First-principles data

According to r²SCAN+U, Be2CoF6 in C2/c has a calculated direct band gap of 4.14 eV.